crystal & case & theory & remark & initial-state Zn 1s core-level binding energy shift relative to the Zn average in the defect-free film [eV] & defect-induced initial-state shift in the Zn 1s binding energy of the same atom [eV] \\
\hline
amorphous indium-zinc oxide (1:5 In:Zn) & Zn atom (bonded to 4 O; 3.57 Å from the defect) at an O vacancy holding one H (charge -1; as H on metal; the missing O was bonded to 1 In and 3 Zn; nearest metals Zn at 1.8 Å, Zn at 2.0 Å, Zn at 2.2 Å, In at 2.7 Å and Zn at 3.0 Å) & r²SCAN & not checked against measurements; a learned potential made the glass; it may ionize in a larger cell; metals trap two of the electrons, and in HSE06 such forms are almost never as stable as charge +1; includes a lasting rearrangement of the glass; without the cell's charged background, about 0.2 eV higher per unit of positive charge; with the core hole its sign may differ & 0.25 & 0.11 \\